Computed values

Compound	System	Theory	Remark	d(N-Ga) of the new bond, product [Å]	d(H-N) of the new bond, product [Å]
GaN(101̄0) surface without adsorbates	reaction N2H4(g) → N2H3* + H* (dissociative adsorption; N2H3 goes to the Ga atom and H to the N atom) at two bonded surface atoms (bare Ga and bare N), 1.32 nm² supercell	r2SCAN+rVV10	-	1.93	1.02
In₀.₂₅Ga₀.₇₅N(101̄0) surface without adsorbates	reaction NH3(g) → NH2* + H* (dissociative adsorption; NH2 goes to the Ga atom and H to the N atom) at two bonded surface atoms (bare Ga and bare N), 1.39 nm² supercell	r2SCAN+rVV10	one random arrangement of the alloy	1.85	1.02
clean GaN(101̄0) with one Al atom substituted at the nearest same-type surface site not bonded to the reaction site	reaction NH3(g) → NH2* + H* (dissociative adsorption; NH2 goes to the Ga atom and H to the N atom) at two bonded surface atoms (bare Ga and bare N), 1.32 nm² supercell	r2SCAN+rVV10	-	1.86	1.02
clean GaN(101̄0) with one Sc atom substituted at the nearest same-type surface site not bonded to the reaction site	reaction NH3(g) → NH2* + H* (dissociative adsorption; NH2 goes to the Ga atom and H to the N atom) at two bonded surface atoms (bare Ga and bare N), 1.32 nm² supercell	r2SCAN+rVV10	-	1.95	1.02